Calculated properties

When N₂H₄* → 2 NH₂* on Cp-precovered Ru(0001) (1.9 Cp/nm²) (slab cell with a surface area of 1.59 nm²) is calculated with rev-vdW-DF2, the r‡(N–N), breaking bond is 1.80 angstrom, the transition-state imaginary-mode wavenumber with immobile slab atoms, sign dropped is 462 1/cm, the net charge on the adsorbate at the saddle point (Bader partitioning) is -0.10 e and the zero-point energy correction to the forward activation energy is -0.09 eV.